Simulation summary

ordered AlAs0.25Sb0.75 [R3m, no. 160], (11-20) surface, 4.3 Å film; DFT-r2SCAN; mean distance to the nearest neighbour: 2.530 Å; distance between the film's outermost nuclei: 2.824 Å; shortest distance between two atoms: 2.388 Å
AgW2 [P-3m1, no. 164], (11-20) surface, 9.3 Å film; DFT-PBE; mean distance to the nearest neighbour: 2.660 Å; distance between the film's outermost nuclei: 7.359 Å; shortest distance between two atoms: 2.657 Å
GePdPtSi [Pmc21, no. 26], (110) surface, 9.3 Å film; DFT-PBEsol; mean distance to the nearest neighbour: 2.440 Å; distance between the film's outermost nuclei: 8.356 Å; shortest distance between two atoms: 2.390 Å
Ga2PSb [P3m1], (11-20) surface, 8.1 Å film; DFT-r2SCAN; mean distance to the nearest neighbour: 2.405 Å; distance between the film's outermost nuclei: 7.154 Å; shortest distance between two atoms: 2.302 Å
AgAu2 [Immm, no. 71], (010) surface, 8.2 Å film; DFT-PBEsol; mean distance to the nearest neighbour: 2.842 Å; distance between the film's outermost nuclei: 6.063 Å; shortest distance between two atoms: 2.823 Å
HfNiSi, (110) slab, about 10 Å thick (on the ordered crystal's own axes), with V for the outermost Hf; DFT-PBEsol; mean distance to the nearest neighbour: 2.359 Å; height between the outermost atoms: 7.851 Å; distance from a replaced site to the nearest atom of the rest of the film: 2.274 Å
AlTaO4 [P2/c], (001) surface, 9.9 Å film; DFT-PBE; mean distance to the nearest neighbour: 1.878 Å; distance between the film's outermost nuclei: 9.037 Å; shortest distance between two atoms: 1.838 Å
BCLi [P63/mmc, no. 194], (11-20) surface, 5.5 Å film; DFT-PBE; mean distance to the nearest neighbour: 1.707 Å; distance between the film's outermost nuclei: 4.880 Å; shortest distance between two atoms: 1.405 Å
Ge2Mg6Si [Immm, no. 71], (001) surface, 6.7 Å film; DFT-PBEsol; mean distance to the nearest neighbour: 2.721 Å; distance between the film's outermost nuclei: 4.773 Å; shortest distance between two atoms: 2.691 Å
MoTaW, (010) slab, about 14 Å thick (on the ordered crystal's own axes), with Ti for the outermost Mo; DFT-PBE; mean distance to the nearest neighbour: 2.736 Å; height between the outermost atoms: 11.30 Å; distance from a replaced site to the nearest atom of the rest of the film: 2.800 Å
MoTi [Cmmm, no. 65], (100) surface, 14.3 Å film; DFT-PBE; mean distance to the nearest neighbour: 2.637 Å; distance between the film's outermost nuclei: 12.59 Å; shortest distance between two atoms: 2.577 Å
WMo2 [Fmmm], (001) surface, 13.3 Å film; DFT-PBEsol; mean distance to the nearest neighbour: 2.667 Å; distance between the film's outermost nuclei: 10.93 Å; shortest distance between two atoms: 2.644 Å
LaAgO2 [P63/mmc], (11-20) surface, 7.7 Å film; DFT-PBE; mean distance to the nearest neighbour: 2.103 Å; distance between the film's outermost nuclei: 5.413 Å; shortest distance between two atoms: 2.023 Å
CsGa2RbS4 [C2, no. 5], (100) surface, 14.1 Å film; DFT-PBE; mean distance to the nearest neighbour: 2.585 Å; distance between the film's outermost nuclei: 12.46 Å; shortest distance between two atoms: 2.298 Å
MoSi2Ti [Pmn21, no. 31], (100) surface, 7.9 Å film; DFT-PBE; mean distance to the nearest neighbour: 2.445 Å; distance between the film's outermost nuclei: 5.997 Å; shortest distance between two atoms: 2.353 Å
K2NiF4-type Ba2O4Pb, (001) surface, 6.6 Å film; DFT-PBEsol; mean distance to the nearest neighbour: 2.353 Å; distance between the film's outermost nuclei: 4.268 Å; shortest distance between two atoms: 2.134 Å